DFT results

At the r2SCAN meta-GGA level, a native gallium interstitial in β-Ga2O3 (spin magnetic moments of 1 and 0 μB in charge states +2 and +1, respectively) (remark: one charge is never the lowest (negative U); this method missed its lab check) shows a (+/2+) defect level above the top of the valence band of 2.63 eV and a (+/2+) defect level below the bottom of the conduction band of 0.39 eV. According to rev-vdW-DF2, [CH3][N]1[Si]2[N]([CH3])[C]12[CH3] adsorbed on Ir(111) has a nearest surface Ir distance from adsorbate Si of 2.33 Å, a longest C–N bond in the adsorbed species of 1.44 Å, a longest N–Si bond in the adsorbed species of 1.88 Å, a Si–C bond length in the adsorbate of 2.32 Å and a carbon–carbon bond length in the adsorbate of 1.49 Å. At the rev-vdW-DF2//r2SCAN+rVV10 level, the reaction Mo(CO)6 → Mo(CO)5* + CO* (dissociative adsorption) on unpassivated Mo(110) surface (1.12 nm² surface cell) (remark: not checked against measurements) shows a reaction energy relative to the separated reactants of -5.09 eV and an energy change from the separated reactants to the product, at the best site located of -5.68 eV. According to ωB97M-V//ωB97X-D3(BJ), gaseous BaMe⁻ (anion of: methylbarium) has a 2S+1 (ground state) of 1.